Calculated properties

Task: estimate the r2SCAN+rVV10 with HSE06 band edges result for C2/c Li3TaO4(010) on P4mm BaTiO3(100).
Answer: valence offset (film less substrate) -0.152 eV and conduction offset (film less substrate) 2.72 eV

Q: What does r2SCAN+rVV10 give for P42/mmc PtS(101) on P21/c TaON(100)?
A: The work of separation is 0.840 J/m², the shortest distance across is 2.02 Å and the interface dipole is 0.359 eV.

Q: What does a dielectric-dependent hybrid with spin–orbit coupling give for the SrZrO3–PbHfO3 heterointerface (substrate: NdScO3(001)) (remark: this method failed a lab check: barrier for electrons)?
A: The electron barrier from the first layer into the second is -1.54 eV.

Task: estimate the r2SCAN result for Re on Ge(111).
Answer: interface energy 1.30 J/m²

Task: estimate the HSE06 with spin–orbit coupling result for GaAs/Al0.875Ga0.125As0.875Sb0.125 on GaAs(001).
Answer: electron barrier from the first layer into the second 0.0809 eV, hole barrier from the first layer into the second 0.236 eV, theoretical first layer's gap 1.30 eV and theoretical second layer's gap 1.62 eV

Task: estimate the r2SCAN+rVV10 with HSE06 band edges result for a hexagonal Nb2GaC (10-10) contact to orthorhombic PtO2 (010) (remark: this method failed a lab check: a barrier's change between two metals on one substrate).
Answer: electron barrier 0.804 eV and hole barrier 1.31 eV

Task: estimate the r2SCAN result for a (0 1 1)-oriented surface of Cu2CdIn2Se5 (space group C2221).
Answer: surface energy 0.40 J/m²

Task: estimate the r2SCAN+rVV10 with HSE06 band edges result for cubic SrN2O6 (100) on a cubic KF (100) substrate.
Answer: valence offset (film less substrate) -1.94 eV and conduction offset (film less substrate) -4.55 eV

Q: What does r2SCAN with HSE06 band edges give for the Hf3Ni–amorphous Al2O3 interface (remark: a learned potential made the glass; doubtful)?
A: The hole barrier is 4.69 eV.

Task: estimate the r2SCAN+rVV10 with HSE06 band edges result for a hexagonal Pd2Si (10-10) contact to cubic SrS (100) (remark: this method failed a lab check: a barrier's change between two metals on one substrate).
Answer: electron barrier 1.09 eV and hole barrier 2.33 eV

Task: estimate the r2SCAN+rVV10 result for Im-3m K(110) on P63/mmc Ti3Al(20-21).
Answer: work of separation 0.899 J/m², shortest distance across 3.31 Å and contact potential -1.76 eV

Task: estimate the r2SCAN result for RaCu2O2 (space group I41/amd).
Answer: theoretical band gap 1.64 eV

Q: What does HSE06 with spin–orbit coupling give for the GaSb–GaAs0.4375Sb0.5625 heterointerface (substrate: GaSb(001))?
A: The electron barrier from the first layer into the second is -0.414 eV, the hole barrier from the first layer into the second is 0.0581 eV, the theoretical first layer's gap is 0.589 eV and the theoretical second layer's gap is 0.234 eV.

Q: What does r2SCAN+rVV10 give for tetragonal ZrAl3 (001) on an orthorhombic TiGe2 (111) substrate?
A: The work of separation is 2.35 J/m², the shortest distance across is 2.45 Å and the contact potential is -0.204 eV.

Task: estimate the r2SCAN+rVV10 result for orthorhombic PbZrO3 (001) on a monoclinic Ga2O3 (100) substrate.
Answer: work of separation 1.74 J/m², shortest distance across 1.94 Å and interface dipole -1.13 eV

Q: What does r2SCAN+rVV10 give for CaI2 on MoTeSe?
A: The binding energy is 11.2 meV/Å², the spacing is 3.69 Å and the interface dipole is -0.0985 eV.